Computed values

Formula  Symmetry  Case  Method  Remark  Result  expt.
ordered Hf0.5Ti0.5O2  P2/c, #13  (011) face  r²SCAN  perhaps lowered by a distortion  specific surface energy 1.58 J m-2  -
Al3Mg3N5  R3m, #160  -  r²SCAN  -  E_form -1.24 eV atom⁻¹  -
La3Au3As4  I-43d  -  r²SCAN  -  E_form -1.06 eV atom⁻¹  -
CsAl3Te5  P21/c  -  r2SCAN+rVV10  -  elastic shear modulus 10 GPa; tensile modulus 25 GPa  -
Al3Fe2V  P-3m1, #164  -  r²SCAN  -  K0 126 GPa  -
BiZrO4  P-1  -  r²SCAN  -  E_form -2.38 eV atom⁻¹  -
RbCdAsTe3  Pmn21  -  r²SCAN  -  K0 13 GPa  -
Sn2Ge3Te5  R3m  temperature: 600, bands: hse06, carriers: electrons, doping: 19  perturbation theory (r2SCAN)  -  high-frequency dielectric constant used as input to AMSET 40.6  -
Be2GeO4  Pc, #7  -  r2SCAN, quasi-harmonic to first order  -  r2SCAN-calculated average linear thermal expansivity at room temperature 4.1 ×10⁻⁶ K⁻¹; mean linear CTE (300–1000 K, r2SCAN) 6.6 ×10⁻⁶ K⁻¹; mode-averaged Grüneisen parameter at room temperature calculated with the r²SCAN functional 0.60; r2SCAN thermal pressure coefficient at room temperature 1.56 MPa/K  -
NdAsSe  Pnma  -  r2SCAN+rVV10  -  lowest optical phonon frequency at Γ 72 cm⁻¹; maximum phonon frequency ω_max at Γ (with NAC) 253 cm⁻¹  -
ZnNa6O4  P6_3mc, #186  -  r²SCAN  -  elastic shear modulus 30.5 GPa; tensile modulus 78.5 GPa  -
NiO2  Pnma, #62  -  r²SCAN  -  K0 170 GPa  -
Pt5Te6  R-3m, #166  spin-orbit: if heavy  the Boltzmann equation for a metal (on r2SCAN's electron-phonon coupling, with PBEsol's spin-orbit correction)  -  phonon-limited electrical resistivity at room temperature (r2SCAN, including any spin-orbit correction) 26.28 μΩ-cm; electrical resistivity due to phonon scattering at room temperature along the least resistive direction 19.24 μΩ-cm; ratio of the resistivity along the least conductive direction to that along the most conductive 5.10; electron mean free path λ at room temperature (r2SCAN, with any SOC correction) 8.1 nm; electron transport relaxation time τtr at room temperature (Drude model, r2SCAN, incl. any SOC correction) 12.7 fs; ρ(300 K) for 8 nm × 8 nm wire (r2SCAN, SOC-corrected where applicable) 34.0 μΩ-cm  -
Nb2B2C  R-3m, #166  -  isotropic Eliashberg theory in r2SCAN  -  r2SCAN superconducting transition temperature from isotropic Eliashberg theory 21.6 K  -
Ba3Ge  Cmcm, #63  -  r2SCAN+rVV10  -  largest atomic magnetic moment 0.08 Bohr magnetons; μ0M 0.00 T  -
orthorhombic ZnGeN2  Pna21  temperature: 300  Boltzmann equation in the hybrid HSE06  -  directionally averaged HSE06 κL at room temperature 64.8 W m-1 K-1; min. principal κL (300 K, BTE, HSE06) 62.67 W m-1 K-1; κph anisotropy ratio (max/min, 300 K, HSE06-BTE) 1.09; average phonon broadening relative to mode frequency at room temperature from the BTE with the HSE06 hybrid functional 0.71 %; κC/(κP + κC) at room temperature (phonon BTE, HSE06) 0.34 %  -
GaAuZn2Se4  I-42m, #121  -  r²SCAN  -  calculated E_gap 0.76 eV  -
Al2ZnMnSb2Te2  R3m, #160  -  r2SCAN+rVV10  -  E_form -0.37 eV atom⁻¹  -
CrZnKO4F  C2/c, #15  -  r²SCAN  -  E_form -2.10 eV atom⁻¹  -
Cs2KBa2W2O12As  P-1, #2  -  r2SCAN0  -  high-frequency dielectric constant ε∞ 2.52; lowest optical phonon frequency at Γ 26 cm⁻¹; maximum phonon frequency ω_max at Γ (with NAC) 987 cm⁻¹  -
Ru3Ti2Sc  Cmmm, #65  (131) face  r²SCAN  -  workfunction 4.26 eV  -
MoO3  P6_3/mcm, #193  -  r2SCAN+U, of the electrons alone, at long wavelengths  -  n_max − n_min 0.444; index of refraction 2.264  MoO3 (Pnma): refractive index 2.3
BiLa2O2  Cmcm, #63  -  r²SCAN  -  ρ 7.27 g/cc; energy relative to competing phases -105 meV/atom; cohesive energy per atom 6.09 eV atom⁻¹  -
SiBO3F  R3, #146  -  r²SCAN  -  E_form -2.87 eV atom⁻¹  -
Nb10C7  C2/m  -  r²SCAN  -  phonon-limited resistivity at room temperature along the most conductive direction (r2SCAN) 59.30 μΩ-cm  -
NiZrB2O6  R-3, #148  -  r2SCAN+U  -  E_form -2.73 eV atom⁻¹  -
GaMgSrNaSe4  I-4, #82  -  r²SCAN  -  ρ 4.13 g/cc; cohesive energy per atom 3.62 eV atom⁻¹  -
TiCu2  P6/mmm  -  optB86b-vdW  -  total magnetic moment per atom 0.00 Bohr magnetons per atom  -
Cs2PbGe  R3  -  HSE06  -  calculated E_gap 1.49 eV  -
CaTi2SnO6  R3  -  r²SCAN  -  E_form -2.92 eV atom⁻¹  -
Al7Ag2  P-31m, #162  (2-1-12) face  r²SCAN  -  workfunction 4.15 eV  -
HgMg2BiNa7TeO12  C2, #5  -  r²SCAN  -  κ_lat along the a axis at room temperature from the phonon Boltzmann equation in r2SCAN 2.29 W m-1 K-1; lattice thermal conductivity along the b axis at room temperature (BTE, r2SCAN) 2.08 W m-1 K-1; c-axis lattice thermal conductivity at room temperature from the Boltzmann transport equation with r2SCAN 2.64 W m-1 K-1; κ-weighted median phonon MFP (r2SCAN, BTE, 300 K) 27.9 nm; lattice contribution to the thermal conductivity at room temperature (directional average, single isotope per element, r2SCAN + BTE) 2.37 W m-1 K-1; four-phonon contribution to the total scattering rate of heat-carrying phonons at room temperature (BTE, r2SCAN) 8.7 %  -